RbTmO2 (R-3m, No. 166), Rb_i defect by r2SCAN with HSE06 band edges (remark: 4f levels left out) => charge-state transition level (+/0) referenced to the VBM 5.12 eV, charge-state transition level (+/0) under the CBM 0.04 eV